DFT results

Zn2VO(PO4)2 (I4cm, no. 108), (310) facet, top layer O, then O, O and ZnOP, from the bulk band edges by HSE → ionisation energy 8.62 eV
strontium magnesium tungstate (I4/m, no. 87), hydrogen at an interstitial site by r2SCAN with HSE06 band edges (remark: further charges may be stable) → donor level (+/0) above Ev 3.60 eV, donor level (+/0) below Ec 0.86 eV
HZO (Pc, no. 7), cobalt interstitial migration, ordered ferroelectric, q=0, unpaired electrons: 1 by r²SCAN → E_mig along [1 0 0] 1.64 eV, upper bound on the migration barrier in the (0 1 0) plane 1.99 eV, upper-bound estimate of the three-dimensional migration energy barrier 2.99 eV
hafnium disulfide (R-3m, no. 166), sulfur self-interstitial, under the most favorable growth conditions for the defect by r2SCAN+rVV10 with HSE06 band edges → formation energy (EF = Eg/2) 1.42 eV
Li5La5Si4N12 (P-4b2), Tb on La's site, site 8i at 0.12 0.88 0.27, in the growth that favours it most by r2SCAN with HSE06 band edges → defect formation energy at the valence band maximum (q = 0) 0.24 eV
olivine-type Mg2GeSe4, self-localized hole by r²SCAN (remark: no self-trapped carrier was found) → trapping energy 0.00 eV
Mo2C (P-31m), dilute Si solute by r²SCAN (remark: it replaces Mo; with a chemical potential of -0.02 eV for the replaced atom) → solution energy relative to the elemental solute 1.70 eV
rhodium (Fm-3m, no. 225), diffusion of rhodium-site zinc via rhodium vacancies, fcc by r²SCAN → migration barrier in all three dimensions 1.67 eV, maximum E_saddle among steps that move the dopant 0.71 eV, activation energy for diffusion (Ea) 3.48 eV, vacancy formation energy 1.81 eV, impurity-vacancy binding energy (positive for attraction) 0.01 eV
zinc-blende SiGe (F-43m), B on Ge's site next to interstitial H, an ordered alloy by HSE → complex binding energy for p-type limit, EF = Ev (positive if bound) 0.79 eV, complex binding energy for EF = Ev + Eg/2 (positive if bound) 0.68 eV, complex binding energy for n-type limit, EF = Ec (positive if bound) -0.13 eV, complex binding energy for neutral defects (positive if bound) 1.59 eV
Li3DySb2 (P-3m1, no. 164), magnesium on the lithium site, 2d (1/3, 2/3, z) with z = 0.15 by r2SCAN with HSE06 band edges (remark: 4f levels left out) → donor level (+/0) above Ev 0.12 eV, donor level (+/0) below Ec 0.01 eV
Be4Te3Se (P-4m2, no. 115), iodine on the tellurium site, Wyckoff position 2f (0.5, 0.5, 0.26) by HSE → transition level (+/−) above Ev 2.26 eV, transition level (+/−) below Ec 0.36 eV
akimotoite (magnesium metasilicate) (R-3, no. 148), vacancy on the silicon sublattice by r2SCAN with HSE06 band edges (remark: further charges may be stable) → transition level (3−/4−) above Ev 5.08 eV, transition level (3−/4−) below Ec 3.06 eV